Computed values

| crystal | case | functional | remark | difference in gas-referenced transition-state energy between the covered and clean surfaces (covered − clean) [eV] |
|---|---|---|---|---|
| CH3CH(CH3)OH* → CH3CH(CH2)OH* + H* step on an Ir(111) slab with 2.5 Me-amd per nm² already adsorbed | 1.61 nm² cell, Me-amd: N,N'-dimethylacetamidinate | optB88-vdW//rev-vdW-DF2 | the same calculation in rev-vdW-DF2 missed its lab check on clean surfaces' barriers; it binds differently on the clean surface; the clean surface's cell may differ in width | 0.35 |
| reaction chd* → cyclo[CH2CHCHCHCHCH]* + H* on Mo(110) precovered with 1.7 PhEt per nm² | 1.75 nm² cell, PhEt: ethylbenzene, chd: 1,3-cyclohexadiene | r²SCAN+rVV10//rev-vdW-DF2 | the same calculation in rev-vdW-DF2 missed its lab check on clean surfaces' barriers; the layer rearranges into a higher form than its reference, and a lower one may exist; the search may have missed a lower arrangement of the layer; the clean surface's cell may differ in width | 0.59 |
| dissociation of adsorbed N2H4 into NH2NH* and H* on Ru(0001) bearing 1.3 2,4-dimethylpentadienyl per nm² | 1.59 nm² cell, dmpd: 2,4-dimethylpentadienyl | rev-vdW-DF2 | this method missed its lab check on clean surfaces' barriers; the clean surface's cell may differ in width | 0.27 |
| H2O* → OH* + H* on Rh(111) precovered with 3.0 CH2CHCH2/nm² | supercell area of 1.01 nm² | RPBE//rev-vdW-DF2 | it binds differently on the clean surface | 0.22 |